Mn5Se8 [P-3m1] by r2SCAN meta-GGA => product of resistivity and electron mean free path along the least favourable axis 40.5 ×10⁻¹⁶ Ω m², transport spin polarization 100 %
Ca2Rh3Cu [R-3m] by r2SCAN meta-GGA => product of resistivity and electron mean free path along the least favourable axis 79.4 ×10⁻¹⁶ Ω m²
La4ScIn5 [P4/mmm] by r2SCAN meta-GGA => ΔHf -0.61 eV atom⁻¹
CuSbSe2 (copper antimony diselenide) [Pm] by r2SCAN+rVV10 => mean Cu Bader volume 17.3 Å^3, mean Sb Bader volume 24.3 Å^3, mean Se Bader volume 29.3 Å^3
Ag3InAl [P21/c] by r2SCAN meta-GGA => nearest-neighbour bond length d(Ag–Al) 2.80 Å, nearest-neighbour bond length d(Ag–In) 2.86 Å
SmPtGe [Pnma] by r2SCAN meta-GGA => ΔHf -1.20 eV atom⁻¹
BaW(PO4)2 [C2/m] by r2SCAN+U => nearest-neighbour bond length d(P–O) 1.51 Å, nearest-neighbour bond length d(W–O) 1.97 Å, nearest-neighbour bond length d(Ba–O) 2.78 Å
V2Rh3Ir3 [Amm2] by r2SCAN meta-GGA => interband imaginary permittivity ε″ at 0.5 eV 62, interband imaginary permittivity ε″ at 0.75 eV 47, interband imaginary permittivity ε″ at 1 eV 38, interband imaginary permittivity ε″ at 1.25 eV 46, interband imaginary permittivity ε″ at 1.5 eV 56, interband imaginary permittivity ε″ at 2 eV 60